{"compound": "tetragonal Na5PO4Te", "space_group": "P4/nmm", "method": "PBEsol", "energy of formation [eV per atom]": -1.8}
{"compound": "monoclinic Y8IrZn2(100) surface", "space_group": "C2/m", "system": "8.4 Å thick film", "method": "r2SCAN", "density of states within about 0.2 eV of the Fermi level [states/eV per atom]": 1.116}
{"compound": "tetragonal Ni3Fe(100) surface", "space_group": "P4/nmm", "system": "6.1 Å thick film", "method": "PBEsol", "density of states within about 0.2 eV of the Fermi level [states/eV per atom]": 1.393, "spin polarisation near the Fermi level [%]": -73.53, "largest spin moment on one atom [μB]": 2.876}
{"compound": "cubic AgS2(001) surface", "space_group": "Pa-3", "system": "15.3 Å thick film", "method": "vdW-DF-cx", "density of states within about 0.2 eV of the Fermi level [states/eV per atom]": 0.486}
{"compound": "monoclinic Bi2O2Se(100) surface", "space_group": "C2/c", "system": "8.3 Å thick film", "method": "SevenNet-l3i5+D3(BJ) (machine-learned potential)", "surface energy [J/m²]": 0.5}
{"compound": "Ca2LaYIr2Zn2", "space_group": "C2", "method": "PBEsol", "energy of formation [eV per atom]": -0.4}
{"compound": "orthorhombic MoRh2", "space_group": "Cmcm", "system": "neutral missing Rh atom (VRh) (next to 4 Mo and 8 Rh), Rh-rich limit, 36-atom supercell", "method": "r2SCAN+SOC", "remark": "doubtful: it includes the strain energy of another functional's geometry", "defect formation energy [eV]": 2.4}
{"compound": "TiAl2", "space_group": "I41/amd", "system": "W substituting for Ti, 1 in 8", "method": "PBEsol", "substitution energy [eV]": 1.4}